DFT results

Crystal; System; Theory; Remark; Fermi contact coupling A_iso of ¹⁷O [MHz]; Oxygen-17 principal hyperfine parameter A of smallest magnitude [MHz]; Intermediate-magnitude ¹⁷O A-tensor principal component [MHz]; Principal value of A(¹⁷O) with the largest magnitude [MHz]
amorphous InGaZnO4; "O atom (neighbours Zn at 1.87 Å (which has 4 O), Zn at 1.90 Å (3 O), In at 2.04 Å (6 O); 3.32 Å from the defect) at an O vacancy (charge +1; the missing O was bonded to 2 In and 2 Zn; nearest metals Zn at 1.9 Å, In at 2.1 Å, In at 2.4 Å, Ga at 3.0 Å and Zn at 3.4 Å)"; LAK on r2SCAN geometries; "not checked against measurements; a learned potential made the glass; it may ionize in a larger cell; this form is never the stable one in HSE06"; -53.2; -45.3; -45.5; -68.7